Crystal & Space group & Method & Remark & Result \\
\hline
Ni$_6$InSn$_5$ & R32 & DFT (r2SCAN) & - & DOS within ~0.4 eV of E$_F$ 0.495 states/eV per atom; max. Γ phonon freq. (computed cell) 252.8 cm-1 \\
Ba3Se & R-3m & hybrid DFT (HSE06) & - & DOS within ~0.4 eV of E$_F$ 1.015 states/eV per atom \\
BaSr$_2$ZrAl$_2$O$_9$ & P$\bar{3}$m1 & HSE12+SOC & - & DOS within ~0.4 eV of E$_F$ 0.355 states/eV per atom \\
Zr$_2$Pt$_2$S$_2$Te$_5$Se & Cm & DFT (r2SCAN) & - & DOS within ~0.4 eV of E$_F$ 0.238 states/eV per atom \\
TiZn2Si & C2/m & DFT (PBEsol) & - & DOS within ~0.4 eV of E$_F$ 0.342 states/eV per atom \\
Al2Pt2RuCoTi2 & C222 & DFT (PBEsol) & - & DOS within ~0.4 eV of E$_F$ 0.503 states/eV per atom; spin polarization near E$_F$ 12.11 %; G$_{Hill}$ 75.93 GPa; VRH-averaged elastic modulus E 203.4 GPa; max. Γ phonon freq. (computed cell) 383.8 cm-1; maximum site-projected spin moment 0.636 μB \\
Hf$_3$In & Fmmm & hybrid DFT (HSE06) & doubtful: the average over energy may be far from the value at the Fermi level itself, and can even change the other way & DOS within ~0.4 eV of E$_F$ 0.607 states/eV per atom \\
Zr$_2$CN & P4mm & vdW-DF2 & - & DOS within ~0.4 eV of E$_F$ 0.280 states/eV per atom \\
Lu$_2$BiTe & C2/m & DFT (PBEsol) & - & DOS within ~0.4 eV of E$_F$ 0.408 states/eV per atom; max. Γ phonon freq. (computed cell) 142.3 cm-1 \\
TaTi$_2$Si$_3$C$_6$ & P3m1 & LDA (VWN) & doubtful: the average over energy may be far from the value at the Fermi level itself, and can even change the other way & DOS within ~0.4 eV of E$_F$ 0.266 states/eV per atom \\
WS2O & P6/mmm & DFT (LDA) & - & DOS within ~0.4 eV of E$_F$ 0.385 states/eV per atom; G$_{Hill}$ 66.38 GPa; VRH-averaged elastic modulus E 166.1 GPa; C11 204.4 GPa; C12 51.78 GPa; C13 21.04 GPa \\
Nb$_6$InBi & Pm$\bar{3}$ & r2SCAN+SOC & - & DOS within ~0.4 eV of E$_F$ 1.067 states/eV per atom; mixing energy relative to Nb$_3$In and Nb$_3$Bi in the Pm$\bar{3}$n structure 4.823 meV atom⁻¹ \\